Calculated properties

rev-vdW-DF2 run on ordered MoS0.25Se0.25Te1.5 (space group P3m1), +1.5% [11-20] uniaxial strain finished: volume = 24 A^3/atom